{"formula": "one Sc atom on free-standing monolayer 1H-TaS2 with O in place of one S of the upper face", "case": "where it lands from above", "xc": "rev-vdW-DF2", "atoms-in-molecules (AIM) charge on Sc [e]": 1.65, "atomic moment of scandium by Hirshfeld analysis [Bohr magnetons]": 0.00, "total magnetisation [Bohr magnetons]": 0.0, "minimum Sc–O distance [angstrom]": 1.95, "minimum Sc–S distance [angstrom]": 2.38, "minimum Sc–Ta distance [angstrom]": 3.02}